DFT results

[DFT (r2SCAN)] Ga4TeSe2S (space group P3m1): calculated width of the largest electronic gap close to EF = 0.829 eV, calculated HOMO-LUMO energy gap ΔEHL = 0.829 eV
[DFT (PBE)] GeN4Si2 (space group Pm, monoclinic), In incorporated on the Si sublattice (site 1 of 4), 1 in 8 (remark: doubtful: the moment doesn't fit the electron count, so bands are partly filled on this k-mesh): calculated width of the largest electronic gap close to EF = 3.281 eV, calculated HOMO-LUMO energy gap ΔEHL = 0.000 eV